{"formula": "polar orthorhombic HfO2", "sg": "Pca21", "case": "pair made of a hydrogen interstitial defect and magnesium substituting for hafnium, charge 0, spin 1/2, about C1 symmetry, nucleus: Hf with 7 O at 2.02 to 2.24 Å, 2.24 Å from the atom with the most spin", "xc": "DD-PBE0 on HSE06 geometries", "remark": "this charge is never the stable one; the electron may be partly the host's own", "net spin within the atom's Voronoi cell [electrons]": -0.010}
{"formula": "diamond cubic Si", "sg": "Fd-3m", "case": "Au on Si's site next to interstitial Li, charge 0, spin 1, about C3v symmetry, nucleus: Si with 4 Si at 2.35 to 2.36 Å, 3.84 Å from the atom with the most spin, mean of 6 alike", "xc": "r2SCAN on HSE06 geometries", "remark": "the ground state is unsure", "net spin within the atom's Voronoi cell [electrons]": 0.034}
{"formula": "wurtzite GaN", "sg": "P63mc", "case": "Mn on Ga's site next to interstitial N, charge -1, spin 2, about Cs symmetry, nucleus: Mn with 5 N at 1.92 to 2.12 Å, part of the defect and with the most spin", "xc": "r2SCAN on HSE06 geometries", "net spin within the atom's Voronoi cell [electrons]": 3.806}
{"formula": "zinc-blende GaAs", "sg": "F-43m", "case": "Ga on As's site next to Zn on Ga's site, charge 0, spin 1/2, about Cs symmetry, nucleus: As with 4 Ga at 2.45 to 2.46 Å, 4.02 Å from the atom with the most spin, mean of 2 alike", "xc": "HSE06", "remark": "probably depends on the cell's size", "net spin within the atom's Voronoi cell [electrons]": 0.062, "net s-electron spin within the atom's projector augmented-wave sphere [electrons]": 0.002, "local p-channel spin population (PAW-sphere projection) [electrons]": 0.035, "d-orbital spin population in the atom's PAW sphere [electrons]": 0.001}
{"formula": "α-Al2O3", "case": "pair made of yttrium substituting for aluminum and magnesium substituting for aluminum, charge +1, spin 1, about C1 symmetry, nucleus: Y with 8 O at 2.07 to 3.04 Å, part of the defect, 3.11 Å from the atom with the most spin", "xc": "DD-PBE0 on HSE06 geometries", "net spin within the atom's Voronoi cell [electrons]": 0.011}
{"formula": "InP", "case": "iron substituting for indium, charge -1, spin 2, about D2d symmetry, nucleus: P with 4 In at 2.56 to 2.57 Å, 6.42 Å from the atom with the most spin, mean of 4 alike", "xc": "DD-PBE0 on HSE06 geometries", "net spin within the atom's Voronoi cell [electrons]": 0.010}
{"formula": "hexagonal La2O3", "sg": "P-3m1", "case": "pair made of a lanthanum monovacancy and fluorine substituting for oxygen, charge -3, spin 1/2, on the O site with 4 La at a mean 2.39 Å, about Cs symmetry, nucleus: La with 7 O at 2.33 to 2.70 Å, 3.87 Å from the atom with the most spin, mean of 2 alike", "xc": "DD-PBE0 on HSE06 geometries", "net spin within the atom's Voronoi cell [electrons]": 0.005}
{"formula": "β-Si3N4", "case": "pair made of magnesium substituting for silicon and boron substituting for silicon, charge 0, spin 1/2, about C1 symmetry, nucleus: Si with 4 N at 1.70 to 1.92 Å, 2.72 Å from the atom with the most spin", "xc": "HSE06", "net spin within the atom's Voronoi cell [electrons]": 0.020, "net s-electron spin within the atom's projector augmented-wave sphere [electrons]": 0.005, "local p-channel spin population (PAW-sphere projection) [electrons]": 0.011, "d-orbital spin population in the atom's PAW sphere [electrons]": 0.002}
{"formula": "baddeleyite (ZrO2)", "case": "nickel substituting for zirconium, charge 0, spin 1, about C1 symmetry, nucleus: Ni with 6 O at 1.86 to 2.18 Å, part of the defect and with the most spin", "xc": "r2SCAN on HSE06 geometries", "remark": "a lower, rearranged state exists", "net spin within the atom's Voronoi cell [electrons]": 0.971}
{"formula": "cubic Y2O3", "case": "pair made of an oxygen monovacancy and aluminum substituting for yttrium, charge -1, spin 1/2, on the Y site with 6 O at a mean 2.28 Å, about C1 symmetry, nucleus: Y with 5 O at 2.18 to 2.34 Å, 4.12 Å from the atom with the most spin", "xc": "DD-PBE0 on HSE06 geometries", "net spin within the atom's Voronoi cell [electrons]": 0.202}
{"formula": "HfZrO4", "sg": "Pc", "case": "pair made of interstitial oxygen and silicon substituting for hafnium, polar orthorhombic phase, Hf and Zr in alternate (001) planes, charge -1, spin 1/2, about C1 symmetry, nucleus: Zr with 8 O at 2.10 to 2.39 Å, 2.14 Å from the atom with the most spin", "xc": "PBEsol on HSE06 geometries", "remark": "this charge is never the stable one", "net spin within the atom's Voronoi cell [electrons]": -0.011}
{"formula": "3C-SiC", "sg": "F-43m", "case": "pair made of phosphorus substituting for silicon and boron substituting for carbon, 3C polytype, charge +1, spin 1/2, about Cs symmetry, nucleus: Si with 3 C at 1.89 Å and 1 B at 1.95 Å, 1.95 Å from the atom with the most spin", "xc": "HSE06", "remark": "probably depends on the cell's size", "net spin within the atom's Voronoi cell [electrons]": 0.000, "net s-electron spin within the atom's projector augmented-wave sphere [electrons]": -0.002, "local p-channel spin population (PAW-sphere projection) [electrons]": -0.005, "d-orbital spin population in the atom's PAW sphere [electrons]": 0.006}
{"formula": "GaP", "case": "palladium substituting for gallium, charge 0, spin 3/2, about Td symmetry, nucleus: Ga with 4 P at 2.36 Å, 6.67 Å from the atom with the most spin, mean of 12 alike", "xc": "r2SCAN on HSE06 geometries", "remark": "the ground state is unsure", "net spin within the atom's Voronoi cell [electrons]": -0.001}
{"formula": "sinoite (Si2N2O)", "case": "pair made of carbon substituting for nitrogen and boron substituting for silicon, charge -1, spin 1/2, about C1 symmetry, nucleus: Si with 1 O at 1.63 Å, 2 N at 1.72 to 1.75 Å and 1 C at 1.81 Å, 1.81 Å from the atom with the most spin", "xc": "DD-PBE0 on HSE06 geometries", "net spin within the atom's Voronoi cell [electrons]": 0.025}
{"formula": "c-BN", "case": "nickel substituting for boron, charge +1, spin 1, about Cs symmetry, nucleus: Ni with 4 N at 1.77 Å, part of the defect and with the most spin", "xc": "r2SCAN on HSE06 geometries", "net spin within the atom's Voronoi cell [electrons]": 1.207}
{"formula": "cubic diamond (C)", "case": "pair made of oxygen at a substitutional site and boron at a substitutional site, charge -2, spin 1/2, about C1 symmetry, nucleus: C with 4 C at 1.47 to 1.55 Å, 1.47 Å from the atom with the most spin, the higher in isotropic coupling's size of 2 such", "xc": "r2SCAN on HSE06 geometries", "net spin within the atom's Voronoi cell [electrons]": -0.008}
{"formula": "diamond-cubic Ge", "sg": "Fd-3m", "case": "C on Ge's site next to a vacancy of Ge, at the measured lattice, charge -2, spin 1, about Cs symmetry, nucleus: Ge with 4 Ge at 2.44 to 2.48 Å, 3.55 Å from the atom with the most spin, mean of 2 alike", "xc": "DD-PBE0 on HSE06 geometries", "net spin within the atom's Voronoi cell [electrons]": 0.040}
{"formula": "HfSiO4", "sg": "I41/amd", "case": "pair made of titanium substituting for hafnium and fluorine substituting for oxygen, charge -1, spin 1, about Cs symmetry, nucleus: Si with 4 O at 1.60 to 1.63 Å, 3.51 Å from the atom with the most spin", "xc": "r2SCAN on HSE06 geometries", "net spin within the atom's Voronoi cell [electrons]": 0.006}
{"formula": "rutile SnO2", "sg": "P42/mnm", "case": "Nb on Sn's site next to Zn on Sn's site, charge 0, spin 1/2, about Cs symmetry, nucleus: Nb with 6 O at 1.84 to 2.10 Å, part of the defect, 4.91 Å from the atom with the most spin", "xc": "DD-PBE0 on HSE06 geometries", "net spin within the atom's Voronoi cell [electrons]": 0.000}
{"formula": "AlN", "case": "pair made of titanium substituting for aluminum and lithium substituting for aluminum, charge +1, spin 1, about C1 symmetry, nucleus: Al with 4 N at 1.86 to 1.89 Å, 1.89 Å from the atom with the most spin", "xc": "PBEsol on HSE06 geometries", "remark": "the ground state is unsure", "net spin within the atom's Voronoi cell [electrons]": 0.000}
{"formula": "anatase (TiO2)", "case": "vanadium substituting for titanium, charge +2, spin 1/2, about C1 symmetry, nucleus: Ti with 6 O at 1.84 to 2.07 Å, 2.07 Å from the atom with the most spin", "xc": "PBEsol on HSE06 geometries", "remark": "a lower, rearranged state exists", "net spin within the atom's Voronoi cell [electrons]": -0.022}
{"formula": "quartz (SiO2)", "sg": "P3221", "case": "pair made of zirconium substituting for silicon and hafnium substituting for silicon, charge +1, spin 1/2, about C1 symmetry, nucleus: Si with 4 O at 1.59 to 1.63 Å, 3.53 Å from the atom with the most spin", "xc": "PBEsol on HSE06 geometries", "net spin within the atom's Voronoi cell [electrons]": 0.000}
{"formula": "cubic In2O3", "case": "technetium substituting for indium, charge +1, spin 3/2, on the In site with 6 O at a mean 2.18 Å, about S6 symmetry, nucleus: Tc with 6 O at 2.04 Å, part of the defect and with the most spin", "xc": "r2SCAN on HSE06 geometries", "net spin within the atom's Voronoi cell [electrons]": 2.408}
{"formula": "zinc blende SiGe", "case": "technetium substituting for silicon, an ordered alloy, charge 0, spin 1/2, about D2d symmetry, nucleus: Ge with 3 Si at 2.40 to 2.41 Å and 1 Tc at 2.42 Å, 2.42 Å from the atom with the most spin, mean of 4 alike", "xc": "DD-PBE0 on HSE06 geometries", "net spin within the atom's Voronoi cell [electrons]": -0.011}